O(2×2)/Ru(0001) surface with hcp-site O at 1/4 ML coverage, surface Ru atom (bonded to 9 Ru, and to Cl of the adsorbate; 1.2 Å below the adsorbate-free surface's top heavy atom) beside intact adsorbed BCl3, coverage 0.99 per nm² by r2SCAN+rVV10 (remark: at best metastable, as a reacted form is lower) -> shortest Ru-Ru bond distance 2.58 angstrom, maximum Ru–Ru bond length 2.72 angstrom, Ru–Cl(ads) bond length 2.52 angstrom